[r2SCAN+rVV10] calcium tin zinc oxide (CaSn2ZnO4) [P4mm], at 2 gigapascals: calculated E_gap = 1.58 eV
[PW91] D022 vanadium trialuminide [I4/mmm]: mean atomic volume = 14.7 Å³/atom
[DFT-PBEsol] Mo6CoAg [Pm-3], -0.8% biaxial strain in the (001) plane: calculated E_gap = 0.00 eV
[MEAM (force field)] Co-Fe compound CoFe [P-6m2], -1.5% biaxial strain in (0001), no Poisson relaxation: lowest Γ-point phonon frequency excluding acoustic modes (imaginary reported as negative) = 151.6 cm^-1
[DFT-PBE] cubic boron arsenide [F-43m]: theoretical density = 5.096 g/cc, mean nearest-neighbour distance = 2.086 Å, unit-cell parameter a = 4.816 Å, average nearest-neighbor distance at the 4-coordinate B site = 2.086 Å [measured: density = 5.22 g/cm³ (zincblende, 300 K), a = 4.778 Å (cubic)]
[DFT (r2SCAN)] Mg3O2Se [P-3m1]: theoretical density = 4.027 g/cc, mean nearest-neighbour distance = 2.283 Å, unit-cell parameter a = 3.285 Å, unit cell dimension c = 8.115 Å, average nearest-neighbor distance at the 6-coordinate Mg site = 2.338 Å
[DFT (LDA)] Pt2GeSi [Cm]: mean atomic volume = 15.3 Å³/atom
[DFT (LDA)] vanadium tungsten selenide (VWSe4) [P-6m2]: net spin moment = 0.03 μB/atom
[DFT-PBE] ordered Sn0.125Ge0.875 [Cm], biaxial ε∥ = +1%, (001) plane: mean atomic volume = 26.1 Å³/atom
[DFT (LDA)] Al2TeSe [P3m1]: mean atomic volume = 26.7 Å³/atom
[r2SCAN+D3(BJ)] hafnium zirconium tantalum selenide (HfZrTa2Se8) [P2/m]: D(E) averaged from about 0.4 eV below to about 0.4 eV above EF = 0.381 states/eV per atom
[DFT (LDA)] VW2MoS8 [P3m1], at 2 GPa: D(E) averaged from about 0.4 eV below to about 0.4 eV above EF = 0.206 states/eV per atom, largest atomic spin magnetic moment = 0.001 μ_B
[DFT (r2SCAN)] magnesium copper oxide (MgCuO2) [P-6m2]: unit-cell parameter a = 3.505 Å, unit cell dimension c = 4.069 Å, theoretical density = 4.597 g/cc
[DFT-PBEsol] strontium hafnium titanium oxide (Sr2HfTiO6) [P4/mmm], +3% [100] uniaxial strain: hole eff. mass (directional harmonic avg.) = 1.262 m_0, strain energy = 8.882 meV atom⁻¹, σ_uniaxial (tensile > 0) = 7.585 GPa
[DFT-PBE] C14 HfFe2 [P63/mmc], on the lattice of TiFe2: net spin moment = 0.84 μB/atom [measured: unstrained HfFe2 (MgCu2 type, Fd-3m): saturation moment per atom = 0.973 μB]
[GFN1-xTB (tight binding)] γ-CuI [F-43m], -0.75% biaxial strain in the (111) plane: electron effective mass m* = 0.16 m_0 [measured: unstrained CuI (F-43m): electron mass = 0.33 m_e]